First-principles data

GdMo₂Al₄ (I4/mmm)
functional: DFT (r2SCAN)
largest atomic moment: 7.14 μB
magnetisation: 0.68 T
size of the spin polarisation at Fermi level: 20 %
lead of parallel spins over the best other order: 27 meV per magnetic atom

NaPdPS₄ (I4/mcm)
functional: hybrid DFT (HSE06)
theoretical least direct gap: 2.56 eV

ordered LiHg₀.₅Zn₀.₅ (F4̄3m)
functional: r2SCAN+rVV10
volume: 15.7 Å³/atom

BaGa₂SnSe₆ (P1), non-spin-polarized
functional: DFT (r2SCAN)
formation energy: -0.99 eV/atom

ordered Mg₀.₂₅Cd₀.₇₅Ag (R3̄m), wavelength: 633, thickness: 10
functional: DFT-PBEsol
least plasma energy over polarisations: 7.65 eV
ratio of the second-greatest to the greatest of the three principal plasma energies: 1
reflectance at 633 nm: 73 %
plasmonic quality −ε1/ε2 at 633 nm: 1.04
lightness L*: 89
redness a*: 1

Pb₃SnPo₄ (Pm3̄m)
functional: DFT (r2SCAN)
volume: 36.5 Å³/atom

K₂BeSiSe₄ (I4̄2m)
functional: DFT (r2SCAN)
volume: 24.6 Å³/atom

CsAuS₂ (P4/mbm)
functional: r2SCAN+rVV10
static dielectric constant: 8.0

Li2SrMg2Pt (P-3m1)
functional: DFT-PBEsol
lowest optical vibration at Γ: 25 cm⁻¹
highest vibration at Γ, without the longitudinal shift: 383 cm⁻¹
frequency of Sr in step with its own copies: 53 cm⁻¹

Sc₂SnC (P6₃/mmc)
functional: r2SCAN+rVV10
density: 5.06 g/cm³
energy above competing phases: -45 meV/atom
cohesive energy: 5.70 eV/atom
states at Fermi level: 0.42 per eV per atom

Ni₃Ga₄Si₃ (Im3̄m)
functional: a learned potential, Reuss's bound at 300 K, on a structure that the potential relaxed and DFT didn't
Reuss bulk modulus at 300 K by a learned potential: 114.2 GPa

ordered Na₀.₂₅Li₀.₇₅I (Pca2₁)
functional: r2SCAN+rVV10
net magnetic moment: 0.00 μB/atom

Sr3CaTl2N2 (Amm2)
functional: rev-vdW-DF2
net magnetic moment: 0.00 μB/atom

ordered Sr₀.₅Ca₀.₅CuO₂ (Amm2)
functional: vdW-DF-cx
density: 4.99 g/cm³
energy above competing phases: 48 meV/atom
states at Fermi level: 0.18 per eV per atom

ordoñezite (zinc antimonate)
functional: DFT (r2SCAN)
density-of-states mass of the electrons: 0.25 mₑ
electron mass in the lightest direction: 0.23 mₑ
electron mass in the heaviest direction: 0.27 mₑ
electrons' distance to the next band at their edge: 2.54 eV
density-of-states mass of the holes: 7.28 mₑ
hole mass in the lightest direction: 1.14 mₑ

Ti₄In₂CN (P3̄m1)
functional: phonons alone in r2SCAN, at 300 K
mean free path of electrons at 300 K in r2SCAN: 10.9 nm